First-principles data

a Si dangling bond (backed by three Si) with added O near the interface of Al2O3 on Si(001) (0.9 Å into the Si from interface 1, the upper (001) face of Si against Al2O3) was studied in HISS (remark: one site in one model; the site was built around H, so may be tight; a lower structure may be missing; the passivant also bonds to other atoms; not checked against measurements), where its binding energy (positive if bound) relative to a free O atom (charge -1 before and after) equals 6.54 eV, its binding energy (positive if bound) relative to a free O atom (Fermi level at the VBM of Si) equals 5.50 eV, its binding energy (positive if bound) relative to a free O atom (Fermi level at mid-gap of Si) equals 6.38 eV and its binding energy (positive if bound) relative to a free O atom (Fermi level at the CBM of Si) equals 6.54 eV.

The band of the Si-O stretch of OH bonded to Si (mixed with the bend of OH bonded to Si; motion of the slab's own bonds; the lower in wavenumber of 2 such; 2 modes per cell) at the reacting site after the step La-O-H* + HfCl4 → La-O-HfCl3* + HCl (earlier: LaCp3 binds at O-H and loses Cp as CpH, then H2O replaces the grafted group's Cp with OH, releasing CpH (twice)) on α-cristobalite SiO2(101) with 4.9 single silanols per nm² (1.6 nm² cell) was studied in rev-vdW-DF2 (remark: not checked against measurements; the product may have lower forms), where its infrared intensity (per cell, field normal to the surface) equals 190 km/mol.

Within HSE06 on r²SCAN geometries, a Zn atom (bonded to 4 O at 1.95 to 2.02 Å) in a-InZnO (In:Zn = 1:3) (sample 6, generated by quenching, no defect introduced) (remark: such values missed their lab check; a learned potential made the glass) is found to have a quadrupole coupling C_Q of ⁶⁷Zn of 15.3 MHz.

A free-standing wire, 1.47 nm across and running along [111], of CoAl (Pm-3m, cubic) (Al37Co37 per period, 74 atoms in total) was studied in PBEsol (remark: not checked against measurements), where its excess energy over the bulk crystal (0 K) equals 0.516 eV/atom and its excess energy per nominal surface area (0 K) equals 2.71 J/m².

Within HSE06, a Si monovacancy in the vicinity of the Si0.75Ge0.25(110)/SiO2 interface with Si0.75Ge0.25 biaxially strained to the Si lattice parameter (6.7 Å deep in Si0.75Ge0.25 from interface 1, site coordinated by 2 Ge and 2 Si) (remark: one site in one model) is found to have a net spin moment (charge state +1) of 1 μB, a shortest distance across the vacancy, Si-Ge (charge state +1) of 2.99 Å and a largest Hirshfeld spin of one atom, on Si (charge state +1) of 0.48 μB.

Cl diffusion along the coincidence interface of Mo(001) with TiN(001) (8:9 surface unit cells, twist angle 45°, in-plane strain in TiN of -0.7% and -0.7%) was studied in r2SCAN (remark: this method missed its lab check; an idealized interface), where its activation energy including any defect formation (along [010]) equals 2.58 eV, its activation energy including any defect formation (along [-100]) equals 2.58 eV, its activation energy in the easiest direction minus the bulk's equals -0.49 eV and its activation energy in the easiest direction minus the bulk's, plus the segregation energy equals -3.83 eV.

Within HSE06, a complex of titanium at the zirconium position and nitrogen at the oxygen position (Ti(Zr)–N(O)) in monoclinic ZrO2 (q = +2, S = 1/2, 3-fold coordinated O site with a mean Zr–O distance of 2.09 Å, approximate C1 symmetry) is found to have a net spin on all the N atoms of 0.79 electrons, a net spin on all the O atoms of 0.23 electrons, a net spin on all the Ti atoms of -0.04 electrons and a net spin on all the Zr atoms of 0.02 electrons.

Within r²SCAN on r²SCAN+rVV10 geometries, the adsorbed product of the step O-H* + TiCl4 → O-TiCl3* + HCl on hydroxylated cubic bixbyite Y2O3(111) (3.1 bridging OH/nm²) (θ = 0.52 nm⁻²) (remark: the product may have lower forms) is found to have a shift of the vacuum level by the adsorbate (relative to the adsorbate-free surface) of 1.26 eV.

the reaction Ni(dmap)2* → Ni(CH3N(CH3)CH2C(CH3)O)(dmap)* + H* on Al/Ni-terminated NiAl(110) precovered with 4.9 Al(CH3) per nm² (1.64 nm² cell, dmap: 1-dimethylamino-2-propoxide) was studied in r²SCAN+rVV10//rev-vdW-DF2 (remark: this method puts whole depositions too far uphill; the layer rearranges into a higher form than its reference, and a lower one may exist; an adsorbed state may be short-lived; close to its periodic image, so may depend on the cell's size), where its reaction energy (each species adsorbed separately) equals 0.30 eV.

Within optB86b-vdW, a stack of 5 MoSe2 monolayers in AbA CaC AbA BcB CaC order (stacking notation starts at the bottom, capitals mark anions) (remark: not checked against measurements) is found to have a valence band maximum relative to the vacuum above of -5.267 eV and a conduction band minimum relative to the vacuum above of -4.359 eV.

Within r²SCAN+rVV10, the reaction Si-H* + In(acac)3 → Si-In(acac)2* + Hacac (ligand exchange on a hydrogen-ended surface) on 2×1-reconstructed Si(100) surface with each dimer atom capped by a single hydrogen atom (cell area 1.18 nm²) is found to have a length of the new In-Si bond in the product of 2.55 Å.

Within r²SCAN ΔSCF on r²SCAN+rVV10 geometries, a C atom (bonded to 3 H and C; one of 2 alike) of intact adsorbed acetylacetone (enol) on hydroxyl-terminated hexagonal La2O3(0001) with a surface OH density of 10.0 nm⁻² (θ = 0.83 nm⁻²) (remark: not checked against measurements; one of several forms of this termination; the surface is metastable, as it has a lower form; at best metastable, as a reacted form is lower; a bond of the surface opens; a little less sure, as it converged slowly) is found to have a core-level C 1s binding-energy shift (relative to C bonded to 3 H and C in gaseous Hacac, a mean over 2 such atoms) of -2.42 eV and a final-state (screening) part of the C 1s shift (relative to C bonded to 3 H and C in gaseous Hacac, a mean over 2 such atoms) of -1.25 eV.

Within PBEsol, Pca2₁ ZrO2 with 6.25% Nd on cation sites, compensated by vacancies on 1.56% of O sites ((001) film, -2% biaxial strain, Zr30Nd2O63 SQS cell, single domain, axis 1 = long axis, axis 3 ∥ P (fluorite reference)) (remark: not checked against measurements) is found to have an elastic constant C11 of 393 GPa, an elastic constant C22 of 352 GPa, an elastic constant C33 of 376 GPa, an elastic constant C23 of 135 GPa, an elastic constant C13 of 133 GPa and an elastic constant C12 of 178 GPa.

Within optB86b-vdW on r²SCAN geometries, interstitial Pd in Nb2N (P-31m) (remark: not checked against measurements; a lower, disordered structure isn't counted) is found to have a solution energy (against bulk Pd) of 5.23 eV.

Within r²SCAN+rVV10, a surface Ta atom (bonded to 6 O; 3.8 Å below the adsorbate-free surface's top heavy atom) beside intact adsorbed HfCl4 on amorphous Ta2O5 surface with OH at an areal density of 4.7 nm⁻² (θ = 0.79 nm⁻²) (remark: one small patch, and a learned potential made the glass; the surface is metastable, as it has a lower form) is found to have a shortest bond length Ta-O of 1.86 Å and a longest bond length Ta-O of 2.41 Å.

An O atom (bonded to 2 Ga and 1 Zn; 2.80 Å from the defect) at an O vacancy (charge +2; the missing O was bonded to 2 Ga and 1 Zn; nearest metals Ga at 2.0 Å, Ga at 2.1 Å, Zn at 2.5 Å, Ga at 3.3 Å and Ga at 3.4 Å) in a-GaZnO (Ga:Zn = 1:1) was studied in LAK on r²SCAN geometries (remark: such values missed their lab check; a learned potential made the glass), where its quadrupole coupling C_Q of ¹⁷O equals 4.08 MHz.

Within HSE06 on r²SCAN geometries, an O atom (neighbours Ga at 1.85 Å (which has 4 O), Ga at 1.88 Å (4 O), Ga at 1.98 Å (4 O); 5.57 Å from the defect) at an O vacancy (charge +1; the missing O was bonded to 3 Ga; nearest metals Ga at 1.9 Å, Ga at 2.2 Å, Ga at 3.1 Å, Ga at 3.1 Å and Ga at 3.2 Å) in Ga2O3 (amorphous) (remark: not checked against measurements; a learned potential made the glass; this form is never the stable one in HSE06) is found to have an isotropic ¹⁷O hyperfine coupling of -154 MHz, a principal ¹⁷O hyperfine value (smallest in size) of -140 MHz, a principal ¹⁷O hyperfine value (middle in size) of -140 MHz and a principal ¹⁷O hyperfine value (largest in size) of -184 MHz.

Within LAK on r²SCAN geometries, an O atom (bonded to 1 In and 2 Ga; 3.99 Å from the defect) at an O vacancy holding two H (charge +2; as one H on metal and a hydroxyl; the missing O was bonded to 2 Ga and 2 Zn; nearest metals Zn at 1.5 Å, Ga at 1.9 Å, Zn at 2.2 Å, Ga at 2.3 Å and Ga at 3.3 Å) in non-crystalline In–Ga–Zn oxide with [In]:[Ga]:[Zn] = 1:3:2 (remark: such values missed their lab check; a learned potential made the glass) is found to have a quadrupole coupling C_Q of ¹⁷O of 5.05 MHz.

Within r²SCAN molecular dynamics, the recoil ejection of O from the surface of tungsten (110) (clean starting surface, added oxygen coverage 14.2 nm⁻²) (7.217 eV primary knock-on atom O in the topmost position, 3 O–W bonds to the slab, directed along the normal toward vacuum, 0.85 nm² cell, 0 K, one simulation) is found to have a rise of the O (at 6.04 fs) of 0.53 Å, a rise of the O (at 13.99 fs) of 1.05 Å, a rise of the O (at 26.02 fs) of 1.57 Å, a rise of the O (at 43.04 fs) of 2.07 Å and a rise of the O (at 64.04 fs) of 2.54 Å.

An ordered alloy with molybdenum at a site fraction x = 1/8 on the titanium sublattice of TiN (Fm-3m, cubic) (neutral Ti7MoN8 cell of symmetry Fm-3m, in tension along [100], other stresses relaxed) was studied in r2SCAN, where its distance between the Ti-N neighbours that the load stretches most (at 12.5% tensile strain) equals 2.367 Å, its distance between the Ti-N neighbours that the load stretches most (at 15% tensile strain) equals 2.419 Å and its distance between the Ti-N neighbours that the load stretches most (at 17.5% tensile strain) equals 2.475 Å.

Within r²SCAN+rVV10//rev-vdW-DF2, the bond-breaking step MoF5* → MoF4* + F* on silicon-precovered molybdenum (110), 10.7 Si nm⁻² (supercell area of 1.12 nm²) (remark: the same calculation in rev-vdW-DF2 missed its lab check on clean surfaces' barriers; a ligand has nearly left the adsorbed molecule) is found to have an activation barrier from the adsorbed reactant of 0.07 eV.

Within PBEsol on r²SCAN geometries, a struck S lattice atom in MoS2 (2H form, one trajectory with 15.7 eV transferred to an atom bound to 3 molybdenum atoms, supercell of 150 atoms at 0 K on the r2SCAN+rVV10 lattice, initial momentum approx. 3° off [10-10] and 65° off the direction toward a bonded neighbour, its line passing 1.4 Å from the Mo site 3.7 Å further on) (remark: not checked against measurements) is found to have a potential energy over the perfect crystal's (at the trajectory's highest frame) of 12.65 eV.

A complex of nitrogen on a lattice site and beryllium on a lattice site (N(C)–Be(C)) in C (Fd-3m, cubic) (charge 0, spin 1/2, about Cs symmetry, nucleus: C with 3 C at 1.49 to 1.51 Å and 1 Be at 1.77 Å, with the most spin) was studied in HSE06, where its principal ¹³C hyperfine value (smallest in size) equals 43.4 MHz, its principal ¹³C hyperfine value (middle in size) equals 44.0 MHz, its principal ¹³C hyperfine value (largest in size) equals 178 MHz and its core-polarization part of the isotropic ¹³C hyperfine coupling equals -50.7 MHz.

Within HSE06, an O vacancy in amorphous In-La oxide (In:La = 5:1) (mean over 4 sites with 4 In around the O site) (remark: a learned potential made the glass; probably too shallow; leaves out levels buried in the valence band; some of its traps are shallow in r2SCAN, and may ionise in a larger cell) is found to have a filled Kohn-Sham defect level relative to the conduction band minimum (charge 0) of -0.89 eV.